First-principles data

## ZnHg4S4Te (I-4)
r2SCAN results
average volume per atom: 26.1 Å³ per atom

## YPt3Ge (P4mm)
r2SCAN+SOC results
DOS within ~0.2 eV of EF: 0.438 states/eV per atom

## TiNbMoZn (P4mm), -3% uniaxial strain along [001], other dimensions held
r2SCAN results
average nearest-neighbor distance ⟨dNN⟩: 2.711 angstrom
shortest Mo–neighbor distance in the first coordination shell: 2.714 angstrom
longest Mo bond length in the first coordination shell: 3.259 angstrom

## Ca4Mg4SeSTe6 (Pm)
r2SCAN results
remark: doubtful: the cell and its end members may not have kept one structure
Mg8SeSTe6–Ca8SeSTe6 mixing energy (Pm endmembers as reference): 36.88 meV atom⁻¹

## calcium magnesium oxide (P4/nmm)
GW (G₀W₀@r2SCAN) results
theoretical E_gap: 5.05 eV

## Ti2Mo2Cu (I4/mmm)
PET-OMat-S (machine-learned potential) results
C44: 69.66 GPa
ν (Hill average): 0.322
longitudinal sound speed in the polycrystalline material: 5.693 km/s
polycrystalline shear wave velocity: 2.920 km/s
θD^el: 391.9 K

## Al4BAs5 (R3m)
DD-r2SCANH results
theoretical minimum direct band gap: 1.168 eV

## Ca2LaRuO6 (P-1), lattice fixed to that of Ba2LaRuO6
PBEsol results
magnetic moment per atom: 0.30 μB/atom

## Ca2Ga4Se3S5 (Pm)
PBEsol results
formation energy from the elements: -1.09 eV per atom

## Ga4AlP3NSb (Cm)
PBEsol results
highest Γ-point phonon frequency of the simulation cell: 659.4 cm-1

## dimanganese arsenide (P4/nmm)
PET-OMat-S (machine-learned potential) results
min. optical phonon freq. at Γ (imag. as negative): 64.85 cm-1

## cesium lead bromide (Cmcm), biaxially strained by +3.6% in the (010) plane
r2SCAN results
strain energy per atom: 6.751 meV atom⁻¹
average in-plane stress (tensile positive): 0.810 GPa

## AgAl (P4/nmm)
MS2 results
DOS within ~0.4 eV of EF: 0.238 states/eV per atom

## Sc3ZnO (Pm-3m)
PBEsol results
DOS within ~0.2 eV of EF: 0.413 states/eV per atom
arithmetic mean of the Voigt and Reuss shear moduli: 82.10 GPa
E_Hill: 197.3 GPa
C11: 225.7 GPa
C12: 52.61 GPa
C44: 79.25 GPa

## Sc2SiSe (P4/mmm)
LDA results
DOS within ~0.2 eV of EF: 0.253 states/eV per atom
⟨vF⟩: 4.927 10⁵ m/s

## CdAlBiSe (R3m)
LDA results
formation energy from the elements: -0.27 eV per atom